Simulation summary

- ZrIrAs (space group Imm2, no. 44): r2SCAN+rVV10 (remark: doubtful: it includes the strain energy of another functional's geometry) formation energy per atom -1.02 eV per atom
- (0 1 0) Ga2BiSbO8 surface (space group Cmmm, no. 65), 10.0 Å film: HSE06 E_vac − E_CBM 6.79 eV
- RaAs2O6 (space group P-31m), (10-11) surface, 10.4 Å film: HSE06 calculated direct band gap 4.848 eV
- Sc2VNi9 (space group P4/mmm, no. 123): N12 density of electronic states g(E) within roughly 0.4 eV on either side of the Fermi level 0.665 states/eV per atom
- MnPt3 (space group P63/mmc), (0001) surface, 6.8 Å film: PBEsol workfunction 5.44 eV
- (0 0 1) CsRb4Br5 surface (space group Immm, no. 71), 12.2 Å film: PBEsol IP 5.39 eV
- Ti2Pd2GaBi (space group I-42d), neutral Pd-on-Bi antisite, 24-atom cell, from the pure elements: PET-OMat-S (machine-learned potential) formation energy 1.18 eV
- VMoAs4 (space group Cm), (010) surface, 4.9 Å film: LDA (remark: doubtful: it includes the strain energy of another functional's geometry) specific surface energy 1.81 J/m²
- Sc6Ge2PTe3 (space group C2/m), (010) surface, 5.9 Å film: r²SCAN mean nearest-neighbor separation 2.711 Å, z_max − z_min of the slab's atomic positions 4.302 Å, minimum interatomic distance 2.558 Å
- (11-20) HfNb2VN4 surface (space group P3m1, no. 156), 5.9 Å film: r²SCAN (remark: doubtful: differences from other cells or methods may come from unequal k-meshes, smearings or other settings) maximum spin magnetic moment on a single atom 1.048 Bohr magnetons
- Ba5Pd2Bi (space group Fmmm, no. 69), neutral barium vacancy (14-fold site), 32-atom cell, from the pure elements: r²SCAN formation energy 0.22 eV
- YNbNi2Sn2 (space group R3m, no. 160), barium at the yttrium position, 1 in 4: PBEsol energy of substitution 2.63 eV
- Mg2LaPt (space group Cmcm, no. 63): mBEEF (remark: doubtful: it includes the strain energy of another functional's geometry) formation energy per atom -0.79 eV per atom
- Cs2GeI4 (space group I4/mmm), neutral Ge-on-I antisite (next to 2 Ge), 35-atom cell: r²SCAN mean radial displacement of the defect's first coordination shell (positive outward) -0.381 Å, largest displacement magnitude among host-lattice atoms 0.676 Å
- TaB (space group Cmcm): mBEEF density of electronic states g(E) within roughly 0.4 eV on either side of the Fermi level 0.198 states/eV per atom
- (1 1 0) GaAlSb2 surface (space group I-42d, no. 122), 8.7 Å film: HSE06 specific surface energy 0.58 J/m²
- (1 0 0) AuAg2In surface (space group I-4m2, no. 119), 4.2 Å film: r2SCAN+rVV10+SOC (remark: doubtful: it includes the strain energy of another functional's geometry) specific surface energy 1.09 J/m²
- (1 0 0) PtAu surface (space group Cmmm, no. 65), 9.7 Å film: PET-MAD-S 1.6 (machine-learned potential) specific surface energy 1.86 J/m²
- Zr4Bi3 (space group I-43d, no. 220), cadmium at the bismuth position, 1 in 12: LDA (remark: doubtful: it includes the strain energy of another functional's geometry) energy of substitution 0.88 eV
- In2AlN2As (space group Imm2, no. 44): r²SCAN unit-cell parameter a 3.688 Å, b-axis length 10.59 Å, unit-cell edge length c 5.291 Å, mass per unit volume 5.779 g/cm^3, mean nearest-neighbor separation 2.075 Å, minimum interatomic distance 1.885 Å
- (1 1 0) Zr2NbPd surface (space group P4/mmm, no. 123), 9.5 Å film: HISS density of electronic states g(E) within roughly 0.2 eV on either side of the Fermi level 0.767 states/eV per atom
- LaScTl2Se4 (space group P2/m, no. 10), cadmium at the scandium position, 1 in 4: optB86b-vdW (remark: doubtful: it includes the strain energy of another functional's geometry) energy of substitution 3.73 eV
- kesterite Cu2ZnGeS4, tantalum at the copper position (site 1 of 2), 1 in 10: PBEsol energy of substitution 2.08 eV
- MoFe2Pt3 (space group P4/mmm): r²SCAN lowest optical phonon frequency at Γ (imaginary shown as negative) 59.54 cm^-1